Task: estimate the harmonic transition-state theory on RPBE//rev-vdW-DF2 result for the reaction acac* + NH3* → Hacac* + NH2* on Ru(10-15) (Hacac: acetylacetone (enol), acac: acetylacetonate).
Answer: 200 °C forward rate constant per site at unit coverages, log10(k/s⁻¹) 4.2, 300 °C forward rate constant per site at unit coverages, log10(k/s⁻¹) 5.6, 400 °C forward rate constant per site at unit coverages, log10(k/s⁻¹) 6.6 and log10 k_b (s⁻¹ per site, unit coverages) at 300 °C 7.9

Task: estimate the HSE06 (partly with r2SCAN force constants) + T-matrix and Boltzmann transport result for yttrium substituting for carbon in 4H-silicon carbide (4H phase, Y displaced from the quasi-cubic C site into an interstitial-vacancy-like geometry, +3 charge state, 1×10²⁰ defects per cm³, without phonon-electron scattering, isotropic average) (remark: the same calculation in r2SCAN missed its lab check on dopants that give free carriers; the defect's scattering is probably a little low; from a small supercell, whose images affect the defect strongly).
Answer: LTC at 300 K with the defect modelled solely by changes in interatomic force constants 192 W/(m K)

Task: estimate the rev-vdW-DF2 result for BCl3 adsorbed on Rh(211) (remark: this method missed its lab check on binding energies).
Answer: harmonic free energy of adsorption at 10 Pa and 200 °C -0.57 eV, harmonic free energy of adsorption at 10 Pa and 300 °C -0.33 eV and harmonic free energy of adsorption at 10 Pa and 400 °C -0.09 eV

Q: What does r2SCAN give for an In atom (bonded to 5 O; to 6 O without the defect; 2.51 Å from the defect) at interstitial H (charge -1; as a hydroxyl; nearest metals In at 2.5 Å, Zn at 2.7 Å, In at 2.8 Å, In at 2.8 Å and In at 3.1 Å) in amorphous In-Ga-Zn oxide (In:Ga:Zn = 2:1:3) (remark: not checked against measurements; a learned potential made the glass; it may ionize in a larger cell; metals trap two of the electrons, and in HSE06 such forms are almost never as stable as charge +1; includes a lasting rearrangement of the glass; without the cell's charged background, about 0.2 eV higher per unit of positive charge; with the core hole its sign may differ)?
A: The In 1s BE shift (initial state only) vs. mean In BE of the defect-free film is -0.06 eV and the initial-state In 1s core-level shift (CLS) from the same atom's binding energy in the pristine structure is 0.18 eV.

Task: estimate the ωB97M-V//ωB97X-D3(BJ) result for the gas-phase reaction B(SiCl3)Cl2⁻ → B(SiCl3)Cl⁻ + Cl (remark: not checked against measurements; a ground state's spin is unsure).
Answer: ΔE_diss(0 K) 4.92 eV

Task: estimate the transition-state theory on r2SCAN+rVV10 result for the reaction Ru(tmm)(CO)3 → Ru(tmm)(CO)2* + CO* (Ru(tmm)(CO)3 = tricarbonyl(trimethylenemethane)ruthenium) at a full inhibitor layer of butanethiol (bound by BuSH → C4H9* + S* + ½ H2; 2.7 per nm²) on W(110) (clean surface) (1.48 nm² periodic slab, gas held at 10 Pa) (remark: not checked against measurements; the inhibitors move aside, over an unknown barrier; with estimated vibrations).
Answer: E_a(from adsorbed state, 250 °C) in the Arrhenius rate law 0.37 eV, log10(A / s⁻¹) for the reaction from the adsorbed state at 250 °C 10.4, log k (base 10, k in s⁻¹) for the surface reaction from the adsorbed state at 250 °C 6.8, log10(k_rev/s⁻¹) at 250 °C 3.5 and log10 of the gross forward rate per site in s⁻¹ at 250 °C, not corrected for the reverse reaction -1.9

Task: estimate the r2SCAN+rVV10 result for the polar o-phase of Hf0.5Zr0.5O2 (Pca2₁) (epitaxially strained to the (001) plane of the polar phase at -1% biaxial strain, in its own lowest-energy orientation, single Hf16Zr16O64 SQS).
Answer: cell volume per cation 33.04 Å^3 and half the trace of the in-plane stress tensor (tensile positive) -5.0 GPa

Task: estimate the LAK on r2SCAN geometries result for a Ga atom (bonded to 5 O; 3.48 Å from the defect) at an O vacancy holding one H (charge -1; as H on metal; the missing O was bonded to 3 Ga; nearest metals Ga at 1.1 Å, Ga at 1.6 Å, Ga at 2.5 Å, Ga at 3.1 Å and Ga at 3.4 Å) in amorphous Ga2O3 (remark: such values missed their lab check; a learned potential made the glass; metals trap two of the electrons, and in HSE06 such forms are almost never as stable as charge +1).
Answer: ⁷¹Ga QCC (C_Q) 13.9 MHz